Simulation summary

At the r2SCAN+rVV10 level, gallium tin telluride (Ga2SnTe) in I-42d, No. 122 shows a Pugh's ductility index (B/G) of 1.75, a longitudinal wave speed c_L of 3.89 km s⁻¹, a shear sound velocity of 2.21 km s⁻¹, a mean sound velocity v_m of 2.46 km s⁻¹, a T_Debye of 237 K and an amorphous limit of the lattice thermal conductivity of 0.48 W/mK. At the r²SCAN level, Zr3IrPt2Zn3 in P-62m shows a bulk modulus B of 139 GPa. According to r2SCAN shifted to the HSE06 gap, potassium barium cadmium hydride (K2BaCd2H8) in R-3m, No. 166 has a long-wavelength refractive index of 1.87, an electronic dielectric constant of 3.51, a refractive index at 589 nm of 1.94, a Δn(λ → ∞) of 0.026, a Δn at 589 nm of 0.037 and an Abbe value of 18. At the r²SCAN level, ScTiPd2 intermetallic in Fm-3m, No. 225 shows a Sc 3d PDOS at E_F (states/eV/Sc atom) of 0.71, a Ti 3d PDOS at E_F (states/eV/Ti atom) of 1.93 and a Pd 4d PDOS at E_F (states/eV/Pd atom) of 0.26. According to r²SCAN, scandium iridium boride (ScIr2B2) in I4/mmm, No. 139 has a density of states at the Fermi level of 0.34 per eV per atom. According to r2SCAN+rVV10, calcium indium telluride (CaInTe2) in P4/mmm, No. 123 has a bulk modulus B of 44 GPa. At the r²SCAN level, Hf4Rh5Ir in C2/m shows a mean Bader charge on hafnium atoms of 1.72 e, a mean Bader charge on rhodium atoms of -1.08 e and a mean Bader charge on iridium atoms of -1.44 e. According to r²SCAN, Na2CaNbF8 in I-4m2 has a Nb–F nearest-neighbor distance of 2.11 Å, a Ca–F nearest-neighbor distance of 2.33 Å and a Na–F nearest-neighbor distance of 2.36 Å.